Calculated properties

## YTaO4 (space group P21/c), holes
HSE06 + spin-orbit coupling results
thermoelectric power (TEP) at 300 K with doping of 1e+18 per cubic centimetre: 702 μV K⁻¹
thermoelectric power (TEP) at 300 K with doping of 1e+19 per cubic centimetre: 504 μV K⁻¹
thermoelectric power (TEP) at 300 K with doping of 1e+20 per cubic centimetre: 310 μV K⁻¹
thermoelectric power (TEP) at 300 K with doping of 1e+21 per cubic centimetre: 143 μV K⁻¹

## tetragonal WSi2 (space group I4/mmm), holes
r²SCAN + spin-orbit coupling results
remark: The undoped crystal's own electrons and holes change the coefficient by 10 μV/K or more up to 10²⁰ per cm³ at 300 K, up to 10²¹ at 600 K and up to 10²¹ at 900 K, and the second set's often at heavier doping and lower temperature too. Those values, of which some even have their sign reversed, hang on the overlap, and on giving electrons and holes the same relaxation time. HSE06 gives these bands no gap
thermoelectric power (TEP) at 300 K with doping of 1e+18 per cubic centimetre: -1 μV K⁻¹
thermoelectric power (TEP) at 300 K with doping of 1e+19 per cubic centimetre: -1 μV K⁻¹
thermoelectric power (TEP) at 300 K with doping of 1e+20 per cubic centimetre: -1 μV K⁻¹
thermoelectric power (TEP) at 300 K with doping of 1e+21 per cubic centimetre: 2 μV K⁻¹

## Cu3AsO4 (space group I-42m), electrons
r²SCAN + spin-orbit coupling results
remark: The undoped crystal's own electrons and holes change the coefficient by 10 μV/K or more up to 10²⁰ per cm³ at 300 K, up to 10²¹ at 600 K and up to 10²¹ at 900 K, and the second set's often at heavier doping and lower temperature too. Those values hang on the overlap, and on giving electrons and holes the same relaxation time. r2SCAN can close a real gap. HSE06 gives these bands a gap of 0.39 eV
thermoelectric power (TEP) at 300 K with doping of 1e+18 per cubic centimetre: -17 μV K⁻¹
thermoelectric power (TEP) at 300 K with doping of 1e+19 per cubic centimetre: -17 μV K⁻¹
thermoelectric power (TEP) at 300 K with doping of 1e+20 per cubic centimetre: -20 μV K⁻¹
thermoelectric power (TEP) at 300 K with doping of 1e+21 per cubic centimetre: -36 μV K⁻¹

## orthorhombic Ga2TaSbO8 (space group Cmmm), negative charge carriers (e⁻)
HSE06 + spin-orbit coupling results
thermoelectric power (TEP) at 300 K with doping of 1e+18 per cubic centimetre: -485 μV K⁻¹
thermoelectric power (TEP) at 300 K with doping of 1e+19 per cubic centimetre: -292 μV K⁻¹
thermoelectric power (TEP) at 300 K with doping of 1e+20 per cubic centimetre: -134 μV K⁻¹
thermoelectric power (TEP) at 300 K with doping of 1e+21 per cubic centimetre: -44 μV K⁻¹

## AgAlSnS4 (space group Imma), holes
HSE06 + spin-orbit coupling results
thermoelectric power (TEP) at 300 K with doping of 1e+18 per cubic centimetre: 677 μV K⁻¹
thermoelectric power (TEP) at 300 K with doping of 1e+19 per cubic centimetre: 479 μV K⁻¹
thermoelectric power (TEP) at 300 K with doping of 1e+20 per cubic centimetre: 284 μV K⁻¹
thermoelectric power (TEP) at 300 K with doping of 1e+21 per cubic centimetre: 105 μV K⁻¹

## orthorhombic BaYCuTeSe2 (space group Cmcm), negative charge carriers (e⁻)
HSE06 + spin-orbit coupling results
thermoelectric power (TEP) at 300 K with doping of 1e+18 per cubic centimetre: -433 μV K⁻¹
thermoelectric power (TEP) at 300 K with doping of 1e+19 per cubic centimetre: -240 μV K⁻¹
thermoelectric power (TEP) at 300 K with doping of 1e+20 per cubic centimetre: -83 μV K⁻¹

## cubic Cs2NaTlF6 (space group Fm-3m), p-type carriers
HSE06 + spin-orbit coupling results
remark: The holes are so heavy that they may hop rather than move in bands, which the calculation assumes
thermoelectric power (TEP) at 300 K with doping of 1e+18 per cubic centimetre: 836 μV K⁻¹
thermoelectric power (TEP) at 300 K with doping of 1e+19 per cubic centimetre: 638 μV K⁻¹
thermoelectric power (TEP) at 300 K with doping of 1e+20 per cubic centimetre: 440 μV K⁻¹
thermoelectric power (TEP) at 300 K with doping of 1e+21 per cubic centimetre: 240 μV K⁻¹

## monoclinic Sn2SeS3 (space group Cm), p-type carriers
HSE06 + spin-orbit coupling results
thermoelectric power (TEP) at 300 K with doping of 1e+18 per cubic centimetre: 613 μV K⁻¹
thermoelectric power (TEP) at 300 K with doping of 1e+19 per cubic centimetre: 415 μV K⁻¹
thermoelectric power (TEP) at 300 K with doping of 1e+20 per cubic centimetre: 220 μV K⁻¹
thermoelectric power (TEP) at 300 K with doping of 1e+21 per cubic centimetre: 61 μV K⁻¹

## LaY3(BO3)4 (space group R32), holes
r²SCAN + spin-orbit coupling results
thermoelectric power (TEP) at 300 K with doping of 1e+18 per cubic centimetre: 584 μV K⁻¹
thermoelectric power (TEP) at 300 K with doping of 1e+19 per cubic centimetre: 387 μV K⁻¹
thermoelectric power (TEP) at 300 K with doping of 1e+20 per cubic centimetre: 200 μV K⁻¹
thermoelectric power (TEP) at 300 K with doping of 1e+21 per cubic centimetre: 74 μV K⁻¹

## Ruddlesden–Popper Sr3Ti2O7 (space group I4/mmm), negative charge carriers (e⁻)
HSE06 + spin-orbit coupling results
thermoelectric power (TEP) at 300 K with doping of 1e+18 per cubic centimetre: -512 μV K⁻¹
thermoelectric power (TEP) at 300 K with doping of 1e+19 per cubic centimetre: -315 μV K⁻¹
thermoelectric power (TEP) at 300 K with doping of 1e+20 per cubic centimetre: -135 μV K⁻¹
thermoelectric power (TEP) at 300 K with doping of 1e+21 per cubic centimetre: -25 μV K⁻¹

## monoclinic RbVO2(SO4)·3H2O (space group P2_1), negative charge carriers (e⁻)
r²SCAN + spin-orbit coupling results
remark: The electrons are so heavy that they may hop rather than move in bands, which the calculation assumes
thermoelectric power (TEP) at 300 K with doping of 1e+18 per cubic centimetre: -760 μV K⁻¹
thermoelectric power (TEP) at 300 K with doping of 1e+19 per cubic centimetre: -561 μV K⁻¹
thermoelectric power (TEP) at 300 K with doping of 1e+20 per cubic centimetre: -363 μV K⁻¹
thermoelectric power (TEP) at 300 K with doping of 1e+21 per cubic centimetre: -164 μV K⁻¹

## trigonal BiGeTe3 (space group P-31m), p-type carriers
HSE06 + spin-orbit coupling results
thermoelectric power (TEP) at 300 K with doping of 1e+18 per cubic centimetre: 211 μV K⁻¹
thermoelectric power (TEP) at 300 K with doping of 1e+19 per cubic centimetre: 158 μV K⁻¹
thermoelectric power (TEP) at 300 K with doping of 1e+20 per cubic centimetre: 103 μV K⁻¹
thermoelectric power (TEP) at 300 K with doping of 1e+21 per cubic centimetre: 36 μV K⁻¹

## rhombohedral Mg3Ga2S6 (space group R3), negative charge carriers (e⁻)
HSE06 + spin-orbit coupling results
thermoelectric power (TEP) at 300 K with doping of 1e+18 per cubic centimetre: -357 μV K⁻¹
thermoelectric power (TEP) at 300 K with doping of 1e+19 per cubic centimetre: -172 μV K⁻¹
thermoelectric power (TEP) at 300 K with doping of 1e+20 per cubic centimetre: -51 μV K⁻¹

## cubic Li3Ag2Ge3 (space group Pn-3m), negative charge carriers (e⁻)
r²SCAN + spin-orbit coupling results
remark: The undoped crystal's own electrons and holes change the coefficient by 10 μV/K or more up to 10²¹ per cm³ at 300 K, up to 10²¹ at 600 K and up to 10²¹ at 900 K, and the second set's often at heavier doping and lower temperature too. Those values hang on the overlap, and on giving electrons and holes the same relaxation time. r2SCAN can close a real gap. HSE06 gives these bands no gap
thermoelectric power (TEP) at 300 K with doping of 1e+18 per cubic centimetre: -22 μV K⁻¹
thermoelectric power (TEP) at 300 K with doping of 1e+19 per cubic centimetre: -22 μV K⁻¹
thermoelectric power (TEP) at 300 K with doping of 1e+20 per cubic centimetre: -22 μV K⁻¹
thermoelectric power (TEP) at 300 K with doping of 1e+21 per cubic centimetre: -14 μV K⁻¹

## AlSiP (space group R3m), electrons
r²SCAN + spin-orbit coupling results
thermoelectric power (TEP) at 300 K with doping of 1e+18 per cubic centimetre: -558 μV K⁻¹
thermoelectric power (TEP) at 300 K with doping of 1e+19 per cubic centimetre: -361 μV K⁻¹
thermoelectric power (TEP) at 300 K with doping of 1e+20 per cubic centimetre: -178 μV K⁻¹
thermoelectric power (TEP) at 300 K with doping of 1e+21 per cubic centimetre: -46 μV K⁻¹

## orthorhombic RbCdAuS2 (space group Pcca), p-type carriers
HSE06 + spin-orbit coupling results
thermoelectric power (TEP) at 300 K with doping of 1e+18 per cubic centimetre: 493 μV K⁻¹
thermoelectric power (TEP) at 300 K with doping of 1e+19 per cubic centimetre: 298 μV K⁻¹
thermoelectric power (TEP) at 300 K with doping of 1e+20 per cubic centimetre: 125 μV K⁻¹
thermoelectric power (TEP) at 300 K with doping of 1e+21 per cubic centimetre: 41 μV K⁻¹